Computed values

Q: What does r²SCAN give for a Ga atom (bonded to 4 O; 3.38 Å from the defect) at an O vacancy holding one H (charge +1; as H on metal; the missing O was bonded to 1 In, 1 Ga and 1 Zn; nearest metals In at 2.0 Å, Zn at 2.0 Å, Ga at 3.4 Å, In at 3.6 Å and Zn at 4.1 Å) in amorphous InGaZnO4 of low density (4.75 g/cm³) (remark: not checked against measurements; a learned potential made the glass; without the cell's charged background, about 0.2 eV higher per unit of positive charge; with the core hole its sign may differ)?
A: The Ga 1s XPS binding energy shift (initial-state approximation) referenced to the mean of all Ga sites in the defect-free film is -0.03 eV and the defect-induced initial-state shift in the Ga 1s binding energy of the same atom is 0.33 eV.